At the DFT-PBEsol level, MnP-type WP ([100] axis strained uniaxially by -2%) shows a N(E) within ~0.2 eV of E_F of 0.403 states/eV per atom, a strain energy of 5.162 meV/atom and a uniaxial stress (+ tensile, − compressive) of -5.930 GPa.
At the N12 level, Sc3HfTa2P6 (scandium hafnium tantalum phosphide) (space group C2/m, no. 12) shows a volume per atom of 16 Å³ per atom.
At the DFT-HSE06 level, NbMo2Si6 (space group C222) (+1% biaxial strain in the (001) plane) shows a N(E) within ~0.2 eV of E_F of 0.220 states/eV per atom, a strain energy of 3.676 meV/atom and an average in-plane normal stress (+ tensile, − compressive) of 4.284 GPa.
According to DFT-PBEsol, MgSc2SiO6 (space group R3) has a stiffness matrix element C13 of 84.21 GPa, a stiffness matrix element C33 of 224.1 GPa, a stiffness matrix element C44 of 94.76 GPa, a polycrystalline Poisson's ratio ν (Hill average) of 0.263, a v_L (polycrystal) of 8.579 km/s and a v_t (polycrystal) of 4.863 km/s.
In the lab, SiC (hexagonal, P63mc) at ambient pressure shows a static permittivity of 10.32 (300 K). At the r²SCAN+D4 level, 8H-SiC (space group P6_3mc, no. 186) (2 GPa) shows a static ε_r of 10.
At the DFT-r2SCAN level, RuAs4 (space group P-1) shows an electron effective mass m* of 0.42 m0.
At the SevenNet-0+D3(BJ) (machine-learned potential) level, NaH2I (space group P2_1/m, no. 11) (remark: without LO-TO splitting) shows a top zone-centre optical mode of 4187 cm-1.
According to DFT-HSE06, Mn2RhB2 (manganese rhodium boride) (space group Cmmm, no. 65) has a N(E) within ~0.2 eV of E_F of 0.220 states/eV per atom, a spin polarisation of the electronic states near the Fermi level of 36.58 % and a largest local magnetic moment (spin contribution) of 3.782 μ_B.
According to DFT-r2SCAN, intermetallic Ti3MnFe2 (space group P4/mmm, no. 123) (2 GPa) has a N(E) within ~0.2 eV of E_F of 0.403 states/eV per atom, a spin polarisation of the electronic states near the Fermi level of -54.33 % and a largest local magnetic moment (spin contribution) of 1.327 μ_B.
At the DFT (LDA) level, Rb2YScS4 (rubidium yttrium scandium sulfide) (space group P-3m1, no. 164) (lattice parameters set to Cs2YScS4 values) shows a calculated E_g of 1.8 eV.
According to optB86b-vdW, MgCd4S5 (magnesium cadmium sulfide) (space group I-4m2, no. 119) has a volume per atom of 25 Å³ per atom.
According to rev-vdW-DF2, HfTiS4 (hafnium titanium sulfide) (space group P-3m1, no. 164) has a calculated lowest direct band-gap energy E_dir of 0.451 eV.
At the DFT-PBEsol level, BaLaAgS3 (barium lanthanum silver sulfide) (space group Cmcm, no. 63) shows a frequency of the lowest Γ-point optical mode (negative values denote imaginary frequencies) of 49.08 cm-1, an orientationally averaged electronic relative permittivity ε_r,∞ of 6.588 and a directionally averaged long-wavelength refractive index of 2.567.
According to DFT-r2SCAN, Cd5Se3Te2 (space group Immm, no. 71) has a density of 6.987 g/cc, a mean nearest-neighbour distance of 2.852 Å, an a-axis length of 4.116 Å, a b of 5.864 Å, a unit cell dimension c of 20.76 Å and an average distance from the Cd site to its 6 nearest neighbors of 2.930 Å.
According to DD-r²SCANH, Ca4NAsTe (space group Cmcm) has a calculated E_g of 1.8 eV.
According to DFT-r2SCAN, YZnPO (space group P4/nmm, no. 129) has a ΔH_f of -2.1 eV atom⁻¹.
According to HSE06+D3, H2HgF4 (space group C2/m, no. 12) (3 GPa) has a frequency of the lowest Γ-point optical mode (negative values denote imaginary frequencies) of 107.3 cm-1.
At the HSE12 level, BaCu2O3 (barium copper oxide) (space group Cmmm, no. 65) shows a calculated E_g of 0.0 eV.
According to DFT-r2SCAN, In3Ga2AlSb6 (indium gallium aluminum antimonide) (space group P-4m2, no. 115) has a density of 5.367 g/cc, a mean nearest-neighbour distance of 2.719 Å, an a-axis length of 4.494 Å, a unit cell dimension c of 19.02 Å and an average distance from the Sb site to its 4 nearest neighbors of 2.751 Å.
According to DFT-PBEsol, intermetallic BaNiZn (space group P6_3/mmc, no. 194) has a frequency of the lowest Γ-point optical mode (negative values denote imaginary frequencies) of 62.04 cm-1, a ρ_ab (phonon-limited, 300 K) of 21.25 μΩ cm, a c-axis resistivity due to electron-phonon scattering at 300 K of 24.33 μΩ cm, an e-ph coupling constant of 0.270 and a mean free path l_e of conduction electrons at 300 K of 9.234 nm.
According to DFT-r2SCAN, Ga5Al2As4Sb3 (space group R3m, no. 160) (-1.5% biaxial strain parallel to (10-10)) has a strain energy of 4.841 meV/atom and an average in-plane normal stress (+ tensile, − compressive) of -2.090 GPa.
At the DFT-r2SCAN level, Sr3Au2Mg2P4 (strontium gold magnesium phosphide) (space group P-3m1, no. 164) (lattice parameters set to Sr3Ag2Mg2P4 values) (remark: without LO-TO splitting) shows a top zone-centre optical mode of 345 cm-1.
At the DFT-PBEsol level, MgLu2Zn (space group P4/mmm) shows a N(E) within ~0.2 eV of E_F of 0.941 states/eV per atom, an average Fermi velocity of 2.640 10⁵ m/s, a shear modulus (VRH average) of 27.57 GPa, a VRH Young's modulus of 70.89 GPa, a stiffness matrix element C11 of 84.95 GPa and a stiffness matrix element C12 of 40.75 GPa.
At the DFT-PBEsol level, intermetallic Ti3Cd2 (space group R-3m, no. 166) shows a calculated E_g of 0.0 eV.
At the DFT-r2SCAN level, intermetallic HfTi3Zn4 (space group I4/mmm, no. 139) (remark: doubtful: the cell and its end members may not have kept one structure) shows a mixing energy relative to TiZn and HfZn in the P4/mmm structure of 57.90 meV/atom.
According to GLLB-SC, InAl3P4 (indium aluminum phosphide) (space group P3m1, no. 156) (sheared by +2.25% between the [0001] and [1-100] axes) has a calculated E_g of 2.6 eV.
At the DFT-HSE06 level, BSi2As (space group I-42d, no. 122) ((100) plane strained biaxially by +1%, remaining dimensions unchanged) shows a calculated lowest direct band-gap energy E_dir of 0.629 eV, a strain energy of 2.769 meV/atom and an average in-plane normal stress (+ tensile, − compressive) of 2.692 GPa.
According to DFT-r2SCAN, Ti3P4 (titanium phosphide) (space group Pnma, no. 62) has a volume per atom of 16 Å³ per atom.
At the DFT-r2SCAN level, Ge2HfO4 (space group P4_2/mbc, no. 135) shows a density of 5.907 g/cc, a mean nearest-neighbour distance of 1.988 Å, an a-axis length of 8.427 Å, a unit cell dimension c of 6.140 Å and an average distance from the Ge site to its 3 nearest neighbors of 1.982 Å.
According to SOGGA, SnGe4 (tin germanide) (space group Imma, no. 74) (+2.4% biaxial strain parallel to (100)) has a N(E) within ~0.2 eV of E_F of 0.089 states/eV per atom.
At the M06-SX level, InGa3PSb2As (space group Pmm2) (-2% uniaxial strain along [001]) shows a calculated lowest direct band-gap energy E_dir of 0.628 eV.
According to rev-vdW-DF2, intermetallic In3Sc2Os (space group P4/mmm, no. 123) has a volume per atom of 22 Å³ per atom.